Simulation summary

The reaction C2H5* → H* + C2H4(g) (β-hydride elimination; the group's β H atom goes to a surface As atom that is bonded to its site) at a threefold atom at the trench's edge and the dimer atom that it bears (In-C2H5 and bare As) on β2(2×4) reconstruction of otherwise bare InAs(001) (cell cross-section 2.96 nm² parallel to the surface) was studied in r2SCAN+rVV10, where its d(H–As) at the TS (bond formed) equals 1.61 Å, its TS bond length of the C–H bond that is cleaved equals 1.75 Å, its transition-state interatomic distance of the In–C bond broken in the reaction, smaller of two values equals 2.32 Å, its R(In-C) in the transition-state geometry, longer of the two bonds broken equals 3.10 Å and its lower bound on the magnitude of the imaginary frequency at the transition state equals 677 1/cm.